Within HSE06, a Na$_{Li}$ center in Ir1 Li1 Sb1 Sc1 (space group F$\bar{4}$3m, cubic) (dopant: Na, 25%) is found to have a computed maximum gap around the Fermi energy of 1.248 eV and a computed energy of the lowest unoccupied state relative to the highest occupied state of 1.248 eV.
Within OFR2, Hf1 Lu4 N4 (space group I4/m, tetragonal) is found to have a computed energy band gap of 0.00 eV.
A neutral Mg$_{Zn}$ center (site 1 of 2) in Mg1 O2 Zn1 (space group P$\bar{4}$2$_1$m, tetragonal) (32-site supercell, all Δμ = 0 relative to the elemental phases) was studied in r2SCAN+rVV10, where its energy of formation equals -2.38 eV.
the (100) Ca1 La4 N4 surface (space group I4/m, tetragonal) (thickness t = 8.2 Å) was studied in r2SCAN+SOC (remark: doubtful: it includes the strain energy of another functional's geometry), where its surface energy per unit area equals 0.68 J/m^2.
Within r2SCAN, the (100) Ta1 Ti3 surface (space group Imm2, orthorhombic) (thickness t = 5.6 Å) is found to have a N(E) within ~0.2 eV of E$_F$ of 1.410 states/eV per atom.
Ag1 Al5 Cu2 Ni1 Ru1 (space group Cm, monoclinic) was studied in MS-PBEl (remark: doubtful: it includes the strain energy of another functional's geometry), where its ΔH$_{mix}$ relative to NiAg$_2$Cu$_2$Al$_5$ (Cm) and NiRu$_2$Cu$_2$Al$_5$ (Cm) equals -4.780 meV atom⁻¹.
Within OFR2, Na substituting for Mg (5-fold site) in Mg3BN3 (space group P4/mmm) (1 in 24) is found to have a computed maximum gap around the Fermi energy of 0.681 eV and a computed energy of the lowest unoccupied state relative to the highest occupied state of 0.000 eV.
A neutral S$_{Se}$ center (site 3 of 4) in a sheet of Ge1 S4 Se4 Sn3 (supercell of 36 atoms) was studied in PBEsol, where its electron affinity χ equals 5.47 eV.